## ReMoO6, freestanding sheet
r2SCAN meta-GGA results
density of states within about 0.2 eV of the Fermi level: 0.171 states/eV per atom